DFT results

## (110)-oriented rock-salt LaSe surface, 6.3 Å thick film
DFT-LDA results
DOS within ~0.2 eV of E_F: 0.600 states/eV per atom

## (0001)-oriented 4H-Au surface (No. 194), 7.2 Å thick film
RPBE results
DOS within ~0.2 eV of E_F: 0.315 states/eV per atom

## VPtNi (No. 15)
DFT (PBEsol) results
DOS within ~0.2 eV of E_F: 0.778 states/eV per atom

## ThCu2Si2 (I4/mmm)
WC results
DOS within ~0.2 eV of E_F: 0.302 states/eV per atom

## (110)-oriented TiCu2Al surface (No. 99), 8.3 Å thick film
DFT (PBE) results
DOS within ~0.2 eV of E_F: 0.888 states/eV per atom

## MgZnO2, (110) film, about 8 Å thick ({100} on the underlying cubic axes), with Fe for the outermost Zn
DFT (PBEsol) results
DOS within ~0.2 eV of E_F: 0.420 states/eV per atom
DOS spin polarization near E_F: -85.59 %
largest atomic spin magnetic moment: 3.361 μ_B

## (001)-oriented rock-salt TiC surface, 12.9 Å thick film
DFT (PBE) results
DOS within ~0.2 eV of E_F: 0.141 states/eV per atom

## tetragonal LaC2 (I4/mmm), (001) surface, 6.5 Å film
DFT (r2SCAN) results
DOS within ~0.2 eV of E_F: 0.309 states/eV per atom

## (311)-oriented body-centered cubic Nb surface, 4.0 Å thick film
PW91 results
DOS within ~0.2 eV of E_F: 1.312 states/eV per atom

## (001)-oriented Ti3CN2 surface (No. 71), 13.6 Å thick film
DFT (PBE) results
DOS within ~0.2 eV of E_F: 0.401 states/eV per atom

## AlN, (001) surface slab, t ≈ 10 Å, outermost Al atoms replaced with B
DFT-LDA results
DOS within ~0.2 eV of E_F: 0.101 states/eV per atom

## ZrGa2 (Cmmm)
DFT (PBE) results
DOS within ~0.2 eV of E_F: 0.347 states/eV per atom

## (010)-oriented CoNiSi2 surface (No. 26), 11.6 Å thick film
DFT (PBE) results
DOS within ~0.2 eV of E_F: 0.513 states/eV per atom

## WP2 (C2/m), (100) surface, 11.1 Å film
DFT (PBEsol) results
DOS within ~0.2 eV of E_F: 0.434 states/eV per atom

## SnCd2Se2Te (No. 164)
PBE+D3 results
DOS within ~0.2 eV of E_F: 0.119 states/eV per atom

## VMoN2 (P-3m1), (10-10) surface, 9.6 Å film
DFT-LDA results
DOS within ~0.2 eV of E_F: 0.491 states/eV per atom